Simulation summary

## bare TiN(100) slab, reaction [C6H5S]* + Ru(EtCp)2 → EtCp* + [C6H5S]Ru(EtCp) (Ru(EtCp)2 = bis(ethylcyclopentadienyl)ruthenium) at a full inhibitor layer of benzenethiol (bound by PhSH → C6H5S* + ½ H2; 2.8 per nm²), less one molecule per cell,, 1.78 nm² supercell, gas pressure 10 Pa
transition-state theory on r2SCAN+rVV10 results
remark: not checked against measurements; a lower path may exist; from a constrained structure, not a true saddle; with estimated vibrations
log10 of the fraction of impinging molecules that react at 250 °C: -30.4

## gas-phase formation of HfClF₃ and SiH₂ClF from HfF₄ and SiH₂Cl₂ via ligand exchange
transition-state theory with Eckart tunneling on ωB97M-V//ωB97X-D3(BJ) results
remark: not checked against measurements
log10(k∞/k_coll) at 100 °C: -8.4
log10(k∞/k_coll) at 200 °C: -7.7
log10(k∞/k_coll) at 300 °C: -7.2
log10(k∞/k_coll) at 400 °C: -6.8

## Ru(0001) (clean surface), reaction SiH4 → SiH3* + H*, 1.01 nm² supercell, gas pressure 10 Pa
transition-state theory on r2SCAN+rVV10 results
remark: this method missed its lab check on sticking probabilities; a lower, reacted state exists; an upper limit; no saddle was found
log10 of the fraction of impinging molecules that react at 250 °C: 0.0

## the gas-phase silylation WF6 + Si2Cl6 → W(SiCl3)F5 + SiCl3F
transition-state theory with Eckart tunneling on ωB97M-V//ωB97X-D3(BJ) results
remark: not checked against measurements
log10(k∞/k_coll) at 100 °C: -41.5
log10(k∞/k_coll) at 200 °C: -34.0
log10(k∞/k_coll) at 300 °C: -29.1
log10(k∞/k_coll) at 400 °C: -25.6

## amorphous MoO₃, OH coverage 4.1 nm⁻² (native MoOx model), reaction O-H* + Ru(dmpd)2 → O-Ru(dmpd)* + Hdmpd (Ru(dmpd)2 = bis(2,4-dimethylpentadienyl)ruthenium), 1.46 nm² supercell, gas pressure 10 Pa
transition-state theory on rev-vdW-DF2//r2SCAN+rVV10 results
remark: this method missed its lab check on sticking probabilities; an upper limit; from a constrained structure, not a true saddle; one patch of a glass that a learned potential made; with estimated vibrations
log10 of the fraction of impinging molecules that react at 250 °C: -10.2

## hydroxylated m-ZrO₂(1̄11) slab carrying 4.5 bridging OH per nm², reaction [C4H9S]* + MoCl5 → Cl* + [C4H9S]MoCl4 at a full inhibitor layer of butanethiol (bound by BuSH + OH* → C4H9S* + H2O; 3.0 per nm²), 1.33 nm² supercell, gas pressure 10 Pa
transition-state theory on r2SCAN+rVV10 results
remark: not checked against measurements; no saddle was found; the products lie above the transition state; with estimated vibrations
log10 of the fraction of impinging molecules that react at 400 °C: 0.0

## gas-phase reaction Hf(CH3O)(MeCp)2(CH3) + SiH(NH2)3 → HfH(CH3O)(MeCp)2 + Si(CH3)(NH2)3, second reactant: a molecular model of a hydride on nitride; surface modeled: silicon nitride
transition-state theory with Eckart tunneling on ωB97M-V//ωB97X-D3(BJ) results
remark: not checked against measurements
log10(k∞/k_coll) at 100 °C: -20.7
log10(k∞/k_coll) at 200 °C: -18.0
log10(k∞/k_coll) at 300 °C: -16.2
log10(k∞/k_coll) at 400 °C: -15.0

## a-Ta₂O₅ (4.7 OH/nm²), reaction [C4H9S]* + MoCl5 → Cl* + [C4H9S]MoCl4 at a full inhibitor layer of butanethiol (bound by BuSH + OH* → C4H9S* + H2O; 3.1 per nm²), less one molecule per cell,, 1.27 nm² supercell, gas pressure 10 Pa
transition-state theory on HSE06-D3(BJ)//r2SCAN+rVV10 results
remark: not checked against measurements; one patch of a glass that a learned potential made; the slab has a lower form; with estimated vibrations
log10 of the fraction of impinging molecules that react at 400 °C: 0.0

## gas-phase formation of NbH(CH₃)₃Cl and SiH₃SiH₂Cl from Nb(CH₃)₃Cl₂ and Si₂H₆ via ligand exchange
transition-state theory with Eckart tunneling on ωB97M-V//ωB97X-D3(BJ) results
remark: not checked against measurements
log10(k∞/k_coll) at 100 °C: -19.6
log10(k∞/k_coll) at 200 °C: -16.6
log10(k∞/k_coll) at 300 °C: -14.5
log10(k∞/k_coll) at 400 °C: -13.1

## a-HfO₂ (6.7 OH/nm²), reaction O-H* + AlMe2(OiPr) → O-AlMe2* + iPrOH (AlMe2(OiPr) = isopropoxodimethylaluminium), 1.19 nm² supercell, gas pressure 10 Pa
transition-state theory on ωB97M-V//r2SCAN+rVV10 results
remark: r2SCAN+rVV10 missed its lab check on sticking probabilities; one patch of a glass that a learned potential made
log10 of the fraction of impinging molecules that react at 250 °C: 0.0

## gas-phase oxidative addition Ir(C2H4)Cp + CH3OH → IrH(C2H4)(CH3O)Cp
transition-state theory with Eckart tunneling on ωB97M-V//ωB97X-D3(BJ) results
remark: this method missed its lab check on rates; overstated, as the saddle lies below the reactants; may be far slower at low pressure
log10(k∞/k_coll) at 100 °C: -5.1
log10(k∞/k_coll) at 200 °C: -5.2
log10(k∞/k_coll) at 300 °C: -5.2
log10(k∞/k_coll) at 400 °C: -5.3

## amorphous Al2O3 with 7.2 OH per nm², reaction O-H* + MoOCl4 → O-MoOCl3* + HCl at a full inhibitor layer of bis(dimethylamino)dimethylsilane (bound by SiMe2(NMe2)2 + H* → SiC4H12N* + C2H7N; 1.8 per nm²), less one molecule per cell,, 1.11 nm² cell, gas at 10 Pa
transition-state theory on rev-vdW-DF2//r2SCAN+rVV10 results
remark: not checked against measurements; one patch of a glass that a learned potential made; the slab has a lower form; with estimated vibrations
log10 of the fraction of impinging molecules that react at 400 °C: 0.0

## amorphous Si₃N₄ film surface with NH₂ and NH site densities of 4.3 and 4.3 nm⁻², respectively, reaction N-H* + SiH2I2 → N-SiH2I* + HI, 1.16 nm² supercell, gas pressure 10 Pa
transition-state theory on rev-vdW-DF2//r2SCAN+rVV10 results
remark: this method missed its lab check on sticking probabilities; its edge-sharing tetrahedra may be unusually reactive; one patch of a glass that a learned potential made; the slab has a lower form
log10 of the fraction of impinging molecules that react at 250 °C: -2.2

## the gas-phase protolysis TiF4 + (CH3)2NNH2 → Ti(CH3N(CH3)NH)F3 + HF
transition-state theory with Eckart tunneling on ωB97M-V//ωB97X-D3(BJ) results
remark: this method missed its lab check on rates
log10(k∞/k_coll) at 100 °C: -9.2
log10(k∞/k_coll) at 200 °C: -8.4
log10(k∞/k_coll) at 300 °C: -7.9
log10(k∞/k_coll) at 400 °C: -7.5

## gas-phase formation of RuHCl₃ and BH₂Cl from RuCl₄ and BH₃ via ligand exchange
transition-state theory with Eckart tunneling on ωB97M-V//ωB97X-D3(BJ) results
remark: not checked against measurements; in ωB97M-V at 300 °C it's limited by collisions, so only an upper bound; a ground state's spin is unsure; overstated, as the saddle lies below the reactants
log10(k∞/k_coll) at 100 °C: 0.0
log10(k∞/k_coll) at 200 °C: 0.0
log10(k∞/k_coll) at 300 °C: 0.0
log10(k∞/k_coll) at 400 °C: 0.0

## bare Mo(110), reaction MoCl5 → MoCl4* + Cl* at a full inhibitor layer of 1-hexyne (bound by BuCCH → C6H9* + ½ H2; 5.9 per nm²), 1.54 nm² cell, gas at 10 Pa
transition-state theory on rev-vdW-DF2//r2SCAN+rVV10 results
remark: not checked against measurements; a structure isn't fully relaxed; from a constrained structure, not a true saddle; the top may be a constrained point on the way into the layer; with estimated vibrations
log10 of the fraction of impinging molecules that react at 400 °C: -27.2

## gas-phase reaction TaBr₅ + N₂H₄ → Ta(NH₂NH)Br₄ + HBr
transition-state theory with Eckart tunneling on ωB97M-V//ωB97X-D3(BJ) results
remark: this method missed its lab check on rates; overstated, as the saddle lies below the reactants
log10(k∞/k_coll) at 100 °C: -2.8
log10(k∞/k_coll) at 200 °C: -3.6
log10(k∞/k_coll) at 300 °C: -4.0
log10(k∞/k_coll) at 400 °C: -4.4

## gas-phase reaction NH3 + Si(OCH3)(OSiH3)3 → Si(OH)(OSiH3)3 + CH3NH2, second reactant: a molecular model of a methoxy group; surface modeled: silica
transition-state theory with Eckart tunneling on ωB97M-V//ωB97X-D3(BJ) results
remark: not checked against measurements
log10(k∞/k_coll) at 100 °C: -45.5
log10(k∞/k_coll) at 200 °C: -36.9
log10(k∞/k_coll) at 300 °C: -31.3
log10(k∞/k_coll) at 400 °C: -27.3

## the gas-phase reaction HfCpCl3 + Si(OSiH3)3 → HfCpCl2 + SiCl(OSiH3)3, second reactant: a molecular model of an E′ centre, which is a threefold Si with an unpaired electron; surface modeled: silica
transition-state theory with Eckart tunneling on ωB97M-V//ωB97X-D3(BJ) results
remark: not checked against measurements; overstated, as the saddle lies below the reactants; strong spin-orbit coupling is left out
log10(k∞/k_coll) at 100 °C: -8.5
log10(k∞/k_coll) at 200 °C: -8.4
log10(k∞/k_coll) at 300 °C: -8.3
log10(k∞/k_coll) at 400 °C: -8.2

## gas-phase reaction Al(CH3)3 + SiH(OSiH3)3 → AlH(CH3)2 + Si(CH3)(OSiH3)3, second reactant: a molecular model of a hydride; surface modeled: silica
transition-state theory with Eckart tunneling on ωB97M-V//ωB97X-D3(BJ) results
remark: not checked against measurements
log10(k∞/k_coll) at 100 °C: -18.3
log10(k∞/k_coll) at 200 °C: -15.8
log10(k∞/k_coll) at 300 °C: -14.2
log10(k∞/k_coll) at 400 °C: -13.0

## SiHCl₃ + SiH₂Cl₂ → SiHCl₂SiHCl₂ + HCl (silylation, gas phase)
transition-state theory with Eckart tunneling on ωB97M-V//ωB97X-D3(BJ) results
remark: not checked against measurements
log10(k∞/k_coll) at 100 °C: -42.1
log10(k∞/k_coll) at 200 °C: -34.3
log10(k∞/k_coll) at 300 °C: -29.2
log10(k∞/k_coll) at 400 °C: -25.5

## gas-phase ligand-exchange reaction of MoO₂Cl₂ with SiH₃N(CH₃)₂ to form MoO₂(N(CH₃)₂)Cl and SiH₃Cl
transition-state theory with Eckart tunneling on ωB97M-V//ωB97X-D3(BJ) results
remark: not checked against measurements
log10(k∞/k_coll) at 100 °C: -9.5
log10(k∞/k_coll) at 200 °C: -8.9
log10(k∞/k_coll) at 300 °C: -8.5
log10(k∞/k_coll) at 400 °C: -8.2

## ZnCl₂ + SiHCl₃ → Zn(SiCl₃)Cl + HCl (silylation, gas phase)
transition-state theory with Eckart tunneling on ωB97M-V//ωB97X-D3(BJ) results
remark: not checked against measurements
log10(k∞/k_coll) at 100 °C: -29.0
log10(k∞/k_coll) at 200 °C: -23.6
log10(k∞/k_coll) at 300 °C: -20.1
log10(k∞/k_coll) at 400 °C: -17.6

## gas-phase protolytic ligand exchange between TaF₅ and (CH₃)₂NNH₂ forming Ta(CH₃N(CH₃)NH)F₄ and HF
transition-state theory with Eckart tunneling on ωB97M-V//ωB97X-D3(BJ) results
remark: this method missed its lab check on rates; the pair may be trapped as a complex
log10(k∞/k_coll) at 100 °C: -6.2
log10(k∞/k_coll) at 200 °C: -6.2
log10(k∞/k_coll) at 300 °C: -6.1
log10(k∞/k_coll) at 400 °C: -6.0